DFT results

When a P dopant on a N site (PN) in Al7BN8 (Cm, #8) (an ordered alloy, on the 2a site with 1 B + 3 Al neighbours at a mean 1.83 Å) is calculated with r²SCAN with HSE06 band edges (remark: a further charge may be stable), the highest stable charge state is 6 e and the lower end of the stable charge-state range is 0.00 e. When an Al vacancy next to a N dopant on an O site (VAl–NO) in θ-Al2O3 (charge +1, spin 1/2, on the Al site with 4 O at a mean 1.77 Å and the O site with 3 Al at a mean 1.83 Å, about C1 symmetry, nucleus: O with 3 Al at 1.74 to 1.90 Å, 2.63 Å from the atom with the most spin) is calculated with HSE06, the ¹⁷O isotropic hyperfine coupling constant is -8.24 MHz, the anisotropic ¹⁷O hyperfine coupling constant b (A∥ = a + 2b) is -3.14 MHz, the oxygen-17 quadrupole coupling constant (QCC) is 3.15 MHz, the η_EFG is 0.44, the integrated spin magnetization in the atom's Voronoi volume is 0.016 electrons and the site-projected net spin of s character (PAW sphere) is 0.001 electrons. We ran DD-r²SCAN on S on O's site next to interstitial Li in alpha-quartz SiO2 (P3221) (net spin 1 μB at charge 0 and 0 μB at charge -1) (remark: one charge is never the lowest (negative U); such barriers missed their lab check, and real ones can be far lower) and found that its classical thermal barrier for electron capture from the 1D configuration-coordinate model, starting charge state 0 is 0.31 eV and its electron capture barrier from Marcus theory (initial charge state 0) is 0.13 eV. We ran r2SCAN on interstitial Ni at the perfect screw dislocation in Si (Fd-3m) (Burgers vector 1/2⟨110⟩, line along ⟨110⟩, core structure: glide set, reconstructed with a double period, one defect per 15.4 Å of line) and found that its distance between nickel and its closest atom in the bulk, charge 0 is 2.29 angstrom, its Löwdin atomic charge on Ni in the bulk (q = 0) is 0.51 e and its bulk defect relaxation volume (q = 0) is 4.3 Å3. We ran DD-PBE0 on HSE06 geometries on a P dopant on a N site next to a Be dopant on a Ga site (PN–BeGa) in wurtzite GaN (P63mc, #186) (charge 0, spin 1/2, about Cs symmetry, nucleus: Ga with 4 N at 1.97 to 1.98 Å, 3.14 Å from the atom with the most spin) (remark: the isotropic part lacks core polarization) and found that its gallium-69 contact hyperfine constant is -15.0 MHz and its axial hyperfine coupling constant b of ⁶⁹Ga (with A∥ = a + 2b) is 1.13 MHz. We ran rev-vdW-DF2 on HCHO* on PF3-precovered Ir(111), 2.9 PF3 nm⁻² (1.03 nm² cell) and found that its d_min(C–Ir), adsorbate C to surface Ir is 2.10 angstrom, its d_min(O–Ir), adsorbate O to surface Ir is 2.17 angstrom, its C-H bond length of the adsorbed species is 1.10 angstrom and its C-O bond length of the adsorbed species is 1.42 angstrom. When an O atom (bonded to 1 In and 2 Ga; to 1 In and 1 Ga without the defect; 3.47 Å from the defect) at interstitial H (charge -1; as H on metal; nearest metals Ga at 1.7 Å, Ga at 1.8 Å, Ga at 2.7 Å, Ga at 3.2 Å and Ga at 3.2 Å) in amorphous ternary oxide containing indium and gallium in a mole ratio of 1 to 5 is calculated with r2SCAN (remark: such values missed their lab check; a learned potential made the glass; usually not the lowest form at this charge), the ¹⁷O quadrupole coupling constant (C_Q) is 5.61 MHz and the quadrupolar asymmetry is 0.38. When a near-interface V_Ga at SiO2/GaN(1-100) (3.4 Å into the GaN from interface 2, at a site bonded to 4 N) is calculated with HSE06 (remark: one site in one model; this method missed its lab check), the A_iso(14N) of the atom with the highest spin population, q = -1 is 18.9 MHz. We ran LDA on r²SCAN+rVV10 geometries on a shorted capacitor of wurtzite AlN (0001) between Ti-ended TiN(111) electrodes (8 cation planes thick, rock-salt TiN strained to fit the film, abrupt single-domain model, with 1/3 N removed for each outermost cation at its top interface, polarized toward the top interface) (remark: the same calculation in HSE06 missed its lab check; sensitive to spin) and found that its electron injection barrier at the electrode from which the polarization points away is 1.94 eV, its φBn at the interface where P points from the film into the electrode is 1.58 eV, its depth of the valence-band maximum below the electrode Fermi level (P away from the interface) is 2.38 eV and its φBp at the interface where P points from the film into the electrode is 2.74 eV. We ran PBEsol on HSE06 geometries on a Rh interstitial (Rh_i) in 4H-SiC (P63mc, #186) (4H polytype, charge +2, spin 1/2, about Cs symmetry, nucleus: Rh with 6 C at 2.16 to 2.32 Å and 5 Si at 2.16 to 2.63 Å, part of the defect and with the most spin) and found that its integrated spin magnetization in the atom's Voronoi volume is 0.437 electrons. When a C atom (in C4H10AlO; bonded to H, O and 2 C) of the adsorbed product of the step Ge-H* + AlMe2(OiPr) → Ge-AlMe(OiPr)* + CH4 on (2×1)-reconstructed Ge(100) surface with each dimer atom capped by one H (coverage 0.78 per nm²) is calculated with r²SCAN+rVV10 (remark: the product may have lower forms), the d(C–H) is 1.10 angstrom, the d(C–O) is 1.42 angstrom, the bonded C–C distance is 1.52 angstrom and the height z (z = 0 at the top heavy atom of the adsorbate-free surface) is 3.5 angstrom. When the decomposition of SiClF3* into SiClF2* and F* over the Mo/Si-terminated (110) facet of MoSi2 in its tetragonal phase is calculated with r²SCAN+rVV10//rev-vdW-DF2 (remark: the same calculation in rev-vdW-DF2 missed its lab check; DFT didn't follow the whole path), the activation energy from the adsorbed reactant is 0.67 eV and the apparent activation energy relative to the gas-phase reactant is 0.13 eV.